We ran DFT-r2SCAN on interstitial H in a stack of monoclinic HfO2(001) between TiN(111) electrodes (0.9 Å from the electrode's outer plane at interface 1, 6.3×10¹³ per cm²) (remark: one site in one model) and found that its number of Bader electrons that the electrode gains from the defect is -0.52, its length of the H atom's shortest bond, to Ti is 1.95 Å and its Bader charge of the H atom is -0.70 e.

We ran a collision-limit estimate on ωB97M-V//PBE0-D3(BJ) on the gas-phase reaction NbCl4(OH) → NbCl4 + OH (remark: not checked against measurements) and found that its log10 of an upper bound on the high-pressure rate constant in s⁻¹ (200 °C) is -18.8, its log10 of an upper bound on the high-pressure rate constant in s⁻¹ (300 °C) is -12.4 and its log10 of an upper bound on the high-pressure rate constant in s⁻¹ (400 °C) is -8.0.

We ran LAK on r2SCAN geometries on a Zn atom (bonded to 4 O; 2.67 Å from the defect) at interstitial H (charge -1; as H on metal; nearest metals Zn at 1.6 Å, In at 2.1 Å, Zn at 2.6 Å, Zn at 2.7 Å and Zn at 3.1 Å) in In-Ga-Zn oxide (amorphous, 3:1:2 metal atomic ratio) (remark: such values missed their lab check; a learned potential made the glass; usually not the lowest form at this charge) and found that its quadrupole coupling C_Q of ⁶⁷Zn is 34.5 MHz.

We ran rev-vdW-DF2 on Au_4 cluster on the clean MgO(100) surface (unreacted with the surface) (remark: the same calculation in r2SCAN+rVV10 missed its lab check; the flat form isn't level) and found that its energy of the heaped or upright form less the flat-lying form is -0.58 eV.

When the reaction Al* + 3 F* + 3 Hacac(g) → Al vacancy + Al(acac)3(g) + 3 HF(g) at a top Al atom (originally bonded to 5 F) on alpha-AlF₃(112̄0) (simulation cell with a 1.39 nm² cross-section parallel to the surface) is calculated with rev-vdW-DF2//r2SCAN+rVV10 (remark: r2SCAN+rVV10 missed its lab check on which materials etch), the overall reaction energy per atom removed is 2.62 eV.

When an O atom (bonded to 2 In and 1 Ga; 3.05 Å from the defect) at an O vacancy holding one H (charge +1; as H on metal; the missing O was bonded to 3 In and 1 Ga; nearest metals Ga at 1.8 Å, In at 2.3 Å, In at 2.4 Å, In at 2.8 Å and In at 3.7 Å) in a-In-Ga-O (cation ratio In:Ga = 3:1) is calculated with LAK on r2SCAN geometries (remark: such values missed their lab check; a learned potential made the glass), the quadrupole coupling C_Q of ¹⁷O is 4.48 MHz.

When the reaction Mo(N(CH3)2)2* → Mo(CH3NCH2)(N(CH3)2)* + H* on Mo(321) is calculated with RPBE//rev-vdW-DF2 (remark: this method puts whole depositions too far uphill), the reaction energy (each species adsorbed separately) is -0.90 eV.

When a F-on-O substitution (F_O) in monoclinic HfO₂ (P2₁/c) (O site surrounded by 3 Hf atoms averaging 2.08 Å away, m_tot(q = 0) = 1 μB, m_tot(q = -1) = 0 μB) is calculated with HISS, the mass-weighted displacement ΔQ between the charge states (0/-1) is 2.44 amu^½ Å and the largest displacement of an atom between the charge states (0/-1) is 0.13 Å.

When polar orthorhombic (Pca21) ZrO2 with Yb on 18.8% of the cation sites and compensating vacancies on 4.69% of the O sites (stress-free, one quasi-random Zr26Yb6O61 cell) is calculated with DFT-HSE06 (remark: not checked against measurements; the polar phase is strongly distorted), the Hill bulk modulus is 188 GPa and the Hill shear modulus is 83 GPa.

When a defect pair of an O vacancy defect and a Cl-on-O substitution (Vac_O–Cl_O) in c-In₂O₃ (most stable configuration on the diffusion path) is calculated with DFT-HSE06 (remark: a rival form or path lies close; not checked against measurements), the relaxation volume (charge +3, Fermi level at the valence band top) is 15.4 Å³ and the relaxation volume (charge +3, Fermi level at the conduction band bottom) is 33.3 Å³.

When Si–Si bond cleavage by water in the Si cluster model SiH₂(OH)-SiH₂F in the aqueous phase (associative route in pure H₂O, 3 explicit waters in addition to the reactants) is calculated with ωB97M-V/SMD//B3LYP-D4 (remark: this method missed its lab check), the gas-phase electronic part of the Gibbs energy barrier at 25 °C is 70.3 kJ/mol, the continuum solvation part of the Gibbs energy barrier at 25 °C is -25.0 kJ/mol, the zero-point part of the Gibbs energy barrier at 25 °C is 8.0 kJ/mol, the thermal enthalpy part of the Gibbs energy barrier at 25 °C is -4.0 kJ/mol and the entropic (-TΔS) part of the Gibbs energy barrier at 25 °C is 50.2 kJ/mol.

We ran r2SCAN on HSE06 geometries on a defect pair of a N vacancy defect and a B-on-Si substitution (Vac_N–B_Si) in β-Si₃N₄ (charge +1, spin 1/2, on the N site with 3 Si at a mean 1.73 Å, about Cs symmetry, nucleus: Si with 4 N at 1.72 to 1.75 Å, 2.98 Å from the atom with the most spin, mean of 2 alike) (remark: this charge is never the stable one) and found that its net spin on the atom (in its Voronoi cell) is 0.004 electrons.

When an O atom (bonded to 2 In and 2 Ga; 2.59 Å from the defect) at an O vacancy holding two H (charge 0; as two H on metals; the missing O was bonded to 3 In and 1 Zn; nearest metals Zn at 1.9 Å, In at 2.2 Å, In at 2.2 Å, In at 2.3 Å and Zn at 3.0 Å) in amorphous form of InGaZnO₄ is calculated with LAK on r2SCAN geometries (remark: such values missed their lab check; a learned potential made the glass; the sign means little, as η is near 1), the quadrupole coupling C_Q of ¹⁷O is 2.30 MHz.

When Au dissolved in NiAl (Pm3̄m) (chemical-potential range limited by precipitation of the pure elements or by vacancies forming spontaneously, without other compounds as competing phases) is calculated with PBEsol on r2SCAN geometries (remark: the same calculation in r2SCAN missed its lab check), the equilibrium activation energy of diffusion by Al vacancies, from its most stable site (Ni-rich) is 3.23 eV and the equilibrium activation energy of diffusion by Al vacancies, from its most stable site (Al-rich) is 5.48 eV.

We ran r2SCAN-D4/SMD//B3LYP-D4 with no outer waters on [Al(H₂O)₆]³⁺(aq) + Br⁻(aq) ⇌ [AlBr(H₂O)₅]²⁺(aq) + H₂O (remark: the same calculation in ωB97M-V/SMD missed its lab check; the method's mean absolute error on like measurements is 8.8 log units) and found that its log10 of the binding constant at 25 °C is 2.1.

We ran DFT-PBEsol on the band of the bend of NH bonded to two Si (the higher in wavenumber of 2 such; one mode per cell) at the reacting site after the step N-H* + SiMe3(NMe2) → N-SiMe3* + HNMe2 on NH₂/H-terminated Si(100)-(2×1) (one of each per dimer, all NH₂ on the same side of the dimer row) (cell covering 1.2 square nanometres) (remark: not checked against measurements; the product may have lower forms) and found that its infrared intensity (per cell, field normal to the surface) is 60 km/mol.

When HCO(ads) → CH(ads) + O(ads) on Al-terminated Al₃Ti(110) is calculated with RPBE//rev-vdW-DF2 (remark: not checked against measurements), the reaction energy (each species adsorbed separately) is -1.79 eV.

We ran DFT-r2SCAN on Sn replacing Ni at a (110) twin boundary in NiSi (MnP-type) (number of solute atoms per unit GB area = 2.94 nm⁻²) (remark: the solute changed the boundary's structure) and found that its shortest Sn-Ni distance is 2.54 Å, its shortest Sn-Si distance is 2.82 Å, its Bader charge of the Sn solute is 0.47 e and its expansion normal to the boundary, relative to the clean one is 0.72 Å.

When cleavage of the TaHCl₃–H bond in gas-phase TaH₂Cl₃ is calculated with B2GP-PLYP-D3(BJ)//ωB97X-D3(BJ) (remark: not checked against measurements), the bond dissociation energy at 0 K is 2.53 eV.

When an In atom (neighbours O at 2.11, 2.16, 2.25, 2.26, 2.35 and 2.36 Å; nearest metal In at 3.04 Å; 4.06 Å from the defect) at an O vacancy (charge +1; the missing O was bonded to 3 In; nearest metals In at 2.1 Å, In at 2.1 Å, In at 2.1 Å, Ga at 3.5 Å and In at 3.8 Å) in In-Ga-Zn oxide (amorphous, 3:1:1 metal atomic ratio) is calculated with HSE06 on r2SCAN geometries (remark: a learned potential made the glass; this form is never the stable one in HSE06), the net s spin on the atom (in its PAW sphere) is 0.003 electrons, the net p spin on the atom (in its PAW sphere) is 0.001 electrons and the net d spin on the atom (in its PAW sphere) is 0.000 electrons.

We ran RPBE//r2SCAN+rVV10 on the reaction Ti* + CF3COOH(g) → Ti(CF3COO)* + H* (on O) at a top Ti atom (originally bonded to 5 O) on bare rutile TiO2(110) (1.15 nm² cell) (remark: not checked against measurements; sensitive to the slab's thickness) and found that its reaction energy of the ligand's uptake is -0.80 eV.

We ran ωB97M-V/C-PCM//B3LYP-D4 on the oxidation of the Si–Si bond in the silicon cluster model SiH₂(OH)-Si(OH)₃ by HO₂⁻ in aqueous solution (3 extra explicit H2O, [etchant] = 1 M, multistep oxidation pathway) (remark: this method missed its lab check) and found that its Gibbs energy barrier at 25 °C (largest rise from the reactants or any minimum reached first) is 33.1 kJ/mol and its log10 of the Eyring rate per bond in s⁻¹ (25 °C, 1 mol/L of etchant) is 7.0.

We ran HSE06 on r2SCAN geometries on an In atom (neighbours O at 2.11, 2.13, 2.14, 2.19 and 2.24 Å; H at 1.92 Å; nearest metal In at 3.07 Å; 1.92 Å from the defect) at interstitial H (charge -1; as H on metal; nearest metals In at 1.9 Å, In at 1.9 Å, In at 2.1 Å, In at 3.0 Å and In at 3.2 Å) in a-In-Zn-O (cation ratio In:Zn = 5:1) (remark: such values missed their lab check, which had only other elements; a learned potential made the glass; usually not the lowest form at this charge) and found that its quadrupole coupling C_Q of ¹¹⁵In is 132 MHz and its field-gradient asymmetry η is 0.50.

We ran HSE06 on r2SCAN+rVV10 geometries on w-ZnO (biaxially strained (-3%) (0001) film, coherent polarization reversal through the layered hexagonal phase) (remark: not checked against measurements) and found that its switching barrier is 489.0 meV per formula unit.

When the Ru(c-CH₂CHCHCHCHCH)(C₆H₆) adsorbate on the (0001) facet of Ru is calculated with rev-vdW-DF2 (remark: this method missed its lab check), the formation energy (against Ru(s), CH4(g) and H2(g)) is 10.08 eV.

We ran r2SCAN+rVV10 on the reaction B-N + H2 → B-H + H-N of one molecule with one B-N bond in threefold-coordinated (sp²) amorphous BN (TS, one representative scissile bond (originally 1.45 Å), attacked B centre bound to 3 N, leaving-group N bound to 3 B at 116° and 130° to the scissile bond) (remark: the glass is a bond-switching model; the attacked bond doesn't fully break) and found that its Bader charge of the attacked B is 2.23 e, its Bader charge of the leaving N is -2.13 e, its Bader charge of the molecule's attacking H is -0.48 e and its Bader charge of the transferred H is 0.34 e.

We ran scalar-relativistic LDA on the Ne–Ba pair (neutral atoms, isolated) (lowest-energy spin-unrestricted solution found) (remark: unlike r2SCAN's) and found that its net number of unpaired spins (0.45 Å apart) is 2.

We ran r2SCAN-D4/SMD//B3LYP-D4 on the aqueous etch step in which H2O breaks the Si-O bond of SiH(OSiH₃)₂-OSiH₃ (a cluster representing HSQ) (associative route in pure H₂O, 3 explicit waters in addition to the reactants) (remark: this method missed its lab check) and found that its Gibbs energy barrier at 25 °C (largest rise from the reactants or any minimum reached first) is 72.0 kJ/mol and its log10 of the Eyring rate per bond in s⁻¹ (25 °C, in pure water) is 0.2.

We ran r2SCAN+rVV10//rev-vdW-DF2 on the reaction 17/3 NiAl(s) + NiCp(NO)(g) → 4/3 Ni5Al3(s) + 1/3 Al2O3(s) + AlN(s) + 15/4 C(s) + 5/4 CH4(g) (remark: this method missed its lab check, putting depositions too far uphill) and found that its electronic reaction energy is -9.83 eV, its reaction free energy with each gas at 1 bar (200 °C) is -9.46 eV, its reaction free energy with each gas at 1 bar (300 °C) is -9.38 eV and its reaction free energy with each gas at 1 bar (400 °C) is -9.30 eV.

We ran r2SCAN+rVV10 on dicarbonyl(methylcyclopentadienyl)(nitrosyl)molybdenum adsorbed on bare C54 TiSi₂(001) surface (cell footprint 1.57 nm²) (remark: the adsorbed molecule has a nearly broken bond; the slab has a lower form) and found that its shortest distance from the molecule's O to the surface's Ti is 1.89 Å, its shortest distance from the molecule's N to the surface's Si is 1.79 Å, its shortest distance from the molecule's Mo to the surface's Si is 2.52 Å, its elongation of the molecule's most stretched N-O bond on adsorption is 26 % and its net Bader charge of the adsorbed molecule is -3.94 e.

When the gas-phase dissociative ionization e⁻ + HfI(NMe2)2 → Hf(NMe2)2 + I⁺ + 2 e⁻ is calculated with PBE0-D3(BJ)//ωB97X-D3(BJ) (remark: not checked against measurements; includes a large, rough spin-orbit shift), the thermochemical threshold energy at 0 K is 14.25 eV.

We ran ωB97X-D3(BJ) on the reactant complex of the gas-phase reaction WCl5 + Si(OCH3)(OSiH3)3 → W(CH3O)Cl4 + SiCl(OSiH3)3 (doublet; second reactant: a molecular model of a methoxy group; surface modeled: silica) and found that its Si-Cl distance (bond that the reaction forms) is 3.32 Å and its Si-Cl Mayer bond order (bond that the reaction forms) is 0.06.